Calculated properties

- Ta4GaAl (space group P4/mcc): DFT (r2SCAN) states at the Fermi level per eV per atom of its element (Ta 5d) 0.67, states at the Fermi level per eV per atom of its element (Ga 4s) 0.007, states at the Fermi level per eV per atom of its element (Ga 4p) 0.096, states at the Fermi level per eV per atom of its element (Al 3p) 0.093
- tetragonal RbKCa₂As₂ (rubidium potassium calcium arsenide) (space group No. 99): r2SCAN+rVV10 energy of formation -1.04 eV per atom
- orthorhombic Zr₂Cu₄Zn₅ intermetallic (space group No. 69): DFT (r2SCAN) energy of formation -0.17 eV per atom
- rhombohedral NiBa₂Te₃O₁₂ (space group No. 166): r2SCAN+U quadrupole coupling size (Ni) 4.33 MHz, highest NQR line (Ni) 2.17 MHz, field gradient Vzz (Te) -28.4 ×10²¹ V/m², field gradient's asymmetry (Te) 0.07
- cubic LaCuSn intermetallic (space group No. 216), Sn-119 Moessbauer spectrometry: DFT (r2SCAN) isomer shift against CaSnO3 or SnO2 (Sn) 1.86 mm/s, quadrupole splitting (Sn) 0.00 mm/s
- Mn3FeP4 (space group Pm): DFT (r2SCAN) plasma frequency 1.76 eV, rms Fermi velocity 1.98 ×10⁵ m/s, resistivity times mean free path 35.2 ×10⁻¹⁶ Ω m², lowest plasma frequency 1.24 eV, highest plasma frequency 2.10 eV, resistivity times mean free path along best axis 27.9 ×10⁻¹⁶ Ω m²
- monoclinic InSb₂Se (space group No. 6): r2SCAN+rVV10 bulk modulus 39 GPa
- monoclinic Ti₃C₂ (titanium carbide) (space group No. 12): DFT (r2SCAN) unscreened plasma energy of free electrons 3.44 eV, least unscreened plasma energy over polarisations 2.90 eV, lowest plasmon 13.72 eV, sunlight absorbed by an opaque piece 51 %, daylight through a 10 nm film 32 %, width of hyperbolic range 0.00 eV
- orthorhombic BaCoAl₄ intermetallic (space group No. 51): DFT (r2SCAN) unscreened plasma energy of free electrons 3.11 eV, least unscreened plasma energy over polarisations 2.61 eV, lowest plasmon 12.44 eV, sunlight absorbed by an opaque piece 48 %, daylight through a 10 nm film 23 %, width of hyperbolic range 0.00 eV
- trigonal C₇H₃N₂NaO₆ (space group No. 152): r2SCAN+rVV10 shifted to the HSE06 gap refractive index at 589 nm (across c) 1.81, refractive index at 589 nm (along c) 1.88
- rhombohedral MgAg₃Ga₃ intermetallic (space group No. 148): DFT (r2SCAN) colour CIELAB (L*) 83, colour CIELAB (a*) -3, colour CIELAB (b*) -5, colour CIELAB (C*) 6
- orthorhombic LaWC₂ (lanthanum tungsten carbide) (space group No. 62): DFT (r2SCAN) volume 15.0 Å³ per atom
- Gd2Co3Ga9 (space group Cmcm): DFT (r2SCAN) electrons per atom (filled shells, Ga 4s) 1.0, band centre from the Fermi level (filled shells, Ga 4s) -6.58 eV, electrons per atom (filled shells, Ga 4p) 2.1, band centre from the Fermi level (filled shells, Ga 4p) -3.65 eV
- rhombohedral RbSeF₆ (space group No. 166): DFT (r2SCAN) energy of formation -2.08 eV per atom
- Ba2AgGa (space group P21/m): DFT (r2SCAN) electrons per atom (filled shells, Ga 4p) 3.3, band centre from the Fermi level (filled shells, Ga 4p) -1.13 eV
- monoclinic Tl₂Li₂SeS₃ (space group No. 5): DFT (r2SCAN) electron mass (at 15° from the normal to the bc plane) 0.35 m_e, electron mass (across that direction) 0.28 m_e
- MnCuZn6 (space group P4/mmm): DFT (r2SCAN) volume 13.5 Å³ per atom
- tetragonal V₂Ni₉Si (vanadium nickel silicide) (space group No. 123): DFT (r2SCAN) largest spin moment within a sphere 0.77 μB
- triclinic C₂₂H₂₄N₄O₄Zn (space group No. 2): hybrid DFT (HSE06) theoretical least direct gap 2.89 eV, theoretical band gap with spin-orbit coupling 2.87 eV
- triclinic PuHCl₃ (space group No. 2): r2SCAN+rVV10 energy of formation -1.96 eV per atom
- orthorhombic NbPtSi (niobium platinum silicide) (space group No. 62): DFT (r2SCAN) (remark: metallic, and in good metals electrons carry most of the heat) bulk over shear modulus 2.55, longitudinal sound speed 5.52 km/s, transverse sound speed 2.80 km/s, mean sound speed 3.14 km/s, Debye temperature 377 K, minimum lattice thermal conductivity 1.0 W/(m K)
- monoclinic CrYOTe₂ (space group No. 12): DFT (r2SCAN) net spin moment (with spin-orbit coupling) 3.12 μB per formula unit
- Na2MgGaF7 (space group Imma): r2SCAN + spin-orbit coupling r2SCAN gap with the coupling 6.94 eV
- cubic Ta₆RhAu intermetallic (space group No. 200): DFT (r2SCAN) mean Bader charge (Ta) 0.60 e, mean Bader charge (Rh) -1.73 e, mean Bader charge (Au) -1.88 e